DFT results

| crystal | space group | system | functional | remark | result |
|---|---|---|---|---|---|
| boron nitride | - | O substitutional on N in a sheet, 1 in 16 | GGA-PBEsol | - | total spin moment ms of the cell 1 μB; highest spin magnetic moment among all atomic sites 0.073 μB |
| InGaSe2 | - | neutral Ga vacancy in a sheet, 32-atom cell | TPSS | - | total spin moment ms of the cell 1 μB; highest spin magnetic moment among all atomic sites 0.041 μB |
| Suzuki phase Na6MnCl8 | - | Mg substitutional on Na, 16.7% Mg | GGA-PBEsol | doubtful: the moment doesn't fit the electron count, so bands are partly filled on this k-mesh | total spin moment ms of the cell 4.469 μB; highest spin magnetic moment among all atomic sites 4.493 μB |
| RbLaO2 | R-3m | N substituting for O, 1 in 14 | GGA-PBE | - | total spin moment ms of the cell 0.999 μB |
| FePI | Pmn21 | Se substituting for P, 1 in 8 | GGA-PBEsol | doubtful: the moment doesn't fit the electron count, so bands are partly filled on this k-mesh | total spin moment ms of the cell 0.697 μB; highest spin magnetic moment among all atomic sites 0.169 μB |
| rhombohedral ScAl3O6 | No. 146 | neutral Al monovacancy (site 1 of 3), 40-atom cell | GGA-PBEsol | - | total spin moment ms of the cell 3 μB; highest spin magnetic moment among all atomic sites 0.237 μB |
| inverse perovskite lithium barium fluoride | - | neutral Ba monovacancy, 40-atom cell | AM05 | - | total spin moment ms of the cell 2 μB; highest spin magnetic moment among all atomic sites 0.092 μB |
| rhombohedral ordered ZnSe0.5Te0.5 | No. 160 | Bi substitutional on Se, 14.3% Bi | GGA-PBEsol | doubtful: the moment doesn't fit the electron count, so bands are partly filled on this k-mesh | total spin moment ms of the cell 0.778 μB; highest spin magnetic moment among all atomic sites 0.119 μB |
| orthorhombic In2ScN3 | No. 36 | neutral In monovacancy (site 1 of 2), 24-atom cell | optB86b-vdW | - | total spin moment ms of the cell 3.001 μB; highest spin magnetic moment among all atomic sites 0.517 μB |
| Ba2Sr2MoRuO8 | C2 | Y substituting for Sr (site 1 of 2), 1 in 6 | r²SCAN | - | total spin moment ms of the cell 1 μB; highest spin magnetic moment among all atomic sites 0.481 μB |
| orthorhombic GaAl2F9 | No. 65 | O substitutional on F (site 4 of 4), 1 in 18 | rSCAN | - | total spin moment ms of the cell 1 μB; highest spin magnetic moment among all atomic sites 0.744 μB |
| cubic ordered AlSb0.25As0.75 | No. 215 | neutral Sb monovacancy, 32-atom cell | GGA-PBE | doubtful | total spin moment ms of the cell 0.989 μB |
| orthorhombic ordered Hf0.5Ti0.5O2 | No. 18 | F substitutional on O (next to 2 Hf and 1 Ti), 12.5% F | PBE+U | - | total spin moment ms of the cell 1 μB; highest spin magnetic moment among all atomic sites 0.518 μB |
| BiSbTe3 | - | As substitutional on Te (next to 2 Bi and 4 Sb) in a sheet, 8.33% As | revPBE | doubtful | total spin moment ms of the cell 0.037 μB; highest spin magnetic moment among all atomic sites 0.008 μB |
| InAl2P3 | Pmm2 | neutral P vacancy (site 4 of 4), 24-atom cell | LAK | doubtful | total spin moment ms of the cell 0.497 μB; highest spin magnetic moment among all atomic sites 0.033 μB |
| cubic Ba2ZrTiO6 | No. 225 | neutral Ba monovacancy, 30-atom cell | r²SCAN | doubtful | total spin moment ms of the cell 2 μB |